* Hf3WC4 in R-3m: SevenNet-0 (machine-learned potential) elastic modulus C44 156.6 GPa
* InGa5S6 in Cm, at the lattice parameters of InGa5Se6: PBE+D3(BJ) theoretical minimum vertical band gap 0.736 eV